{"compound": "orthorhombic Zr3N4", "system": "La atom occupying a Zr lattice site", "method": "r2SCAN, against HSE06's band edges", "defect's donor level, below the conduction-band bottom [eV]": 1.97, "defect's acceptor level, above the valence-band top [eV]": 0.01, "defect's deepest level, from the nearer band edge [eV]": 0.01}
{"compound": "ordered Mg0.5Cd0.5SiAs2", "space_group": "#82", "system": "In atom occupying a Cd lattice site", "method": "a hydrogen-like model (on r2SCAN's band mass)", "remark": "a hydrogen-like estimate", "defect's donor level, below the conduction-band bottom [eV]": 0.03, "defect's deepest level, from the nearer band edge [eV]": 0.03}
{"compound": "BaTiO3", "space_group": "#38", "system": "Cl interstitial", "method": "r2SCAN, against HSE06's band edges", "defect's donor level, below the conduction-band bottom [eV]": 1.87, "defect's deepest level, from the nearer band edge [eV]": 1.87}
{"compound": "Be2Sn2AsP3", "space_group": "C2", "system": "interstitial Te", "method": "r2SCAN, against HSE06's band edges", "defect's donor level, below the conduction-band bottom [eV]": 0.46, "defect's acceptor level, above the valence-band top [eV]": 1.28, "defect's deepest level, from the nearer band edge [eV]": 0.46}
{"compound": "HgGaSbTe", "space_group": "#160", "system": "Pd interstitial", "method": "r2SCAN+rVV10, against HSE06's band edges", "defect's donor level, below the conduction-band bottom [eV]": 0.16, "defect's deepest level, from the nearer band edge [eV]": 0.06}
{"compound": "ordered Ge0.5Si0.5O2", "space_group": "#152", "system": "Cr atom occupying a Ge lattice site", "method": "r2SCAN, against HSE06's band edges", "defect's donor level, below the conduction-band bottom [eV]": 4.26, "defect's acceptor level, above the valence-band top [eV]": 4.94, "defect's deepest level, from the nearer band edge [eV]": 2.24}
{"compound": "BaMo3O10", "space_group": "#14", "system": "Nb atom occupying a Mo lattice site", "method": "r2SCAN, against HSE06's band edges", "defect's donor level, below the conduction-band bottom [eV]": 2.23, "defect's deepest level, from the nearer band edge [eV]": 1.54, "dopant acceptor level above the valence-band top [eV]": 1.54}
{"compound": "PbSnTe2", "space_group": "#123", "system": "Li interstitial", "method": "a hydrogen-like model (on r2SCAN+rVV10's band mass)", "remark": "a hydrogen-like estimate", "defect's donor level, below the conduction-band bottom [eV]": 0.00, "defect's deepest level, from the nearer band edge [eV]": 0.00}
{"compound": "ZnGaPS", "space_group": "#160", "system": "vanadium atom occupying a Ga lattice site", "method": "r2SCAN, against HSE06's band edges", "defect's donor level, below the conduction-band bottom [eV]": 2.48, "defect's acceptor level, above the valence-band top [eV]": 2.07, "defect's deepest level, from the nearer band edge [eV]": 0.71}
{"compound": "Sr2AuP", "space_group": "P21/m", "system": "Mo on P's site", "method": "r2SCAN+rVV10, against HSE06's band edges", "defect's donor level, below the conduction-band bottom [eV]": 0.31, "defect's deepest level, from the nearer band edge [eV]": 0.56}
{"compound": "ordered In0.25Al0.75P", "space_group": "#215", "system": "Au atom occupying an Al lattice site", "method": "r2SCAN, against HSE06's band edges", "defect's donor level, below the conduction-band bottom [eV]": 1.97, "defect's acceptor level, above the valence-band top [eV]": 1.04, "defect's deepest level, from the nearer band edge [eV]": 1.04}
{"compound": "ν-DyBO3", "system": "H interstitial", "method": "r2SCAN, against HSE06's band edges", "remark": "4f levels left out", "defect's donor level, below the conduction-band bottom [eV]": 3.30, "defect's deepest level, from the nearer band edge [eV]": 3.30, "defect's acceptor level, above the valence-band top [eV]": 3.98, "formation energy of interstitial H⁺ at the valence-band top, from H2 gas [eV]": -2.35}
{"compound": "ordered CdTe0.875Se0.125", "space_group": "#216", "system": "Zn interstitial", "method": "r2SCAN+rVV10, against HSE06's band edges", "defect's donor level, below the conduction-band bottom [eV]": 0.25, "defect's deepest level, from the nearer band edge [eV]": 0.25}
{"compound": "brookite (TiO2)", "system": "Bi atom occupying a Ti lattice site", "method": "r2SCAN, against HSE06's band edges", "defect's donor level, below the conduction-band bottom [eV]": 1.72, "defect's acceptor level, above the valence-band top [eV]": 2.14, "defect's deepest level, from the nearer band edge [eV]": 1.72}
{"compound": "ordered ZnSnSb0.5P1.5", "space_group": "#5", "system": "Na interstitial", "method": "r2SCAN+rVV10, against HSE06's band edges", "defect's donor level, below the conduction-band bottom [eV]": 0.03, "defect's deepest level, from the nearer band edge [eV]": 0.03}
{"compound": "Sr4HfO6", "space_group": "#167", "system": "Ni interstitial", "method": "r2SCAN, against HSE06's band edges", "defect's donor level, below the conduction-band bottom [eV]": 2.32, "defect's deepest level, from the nearer band edge [eV]": 2.32}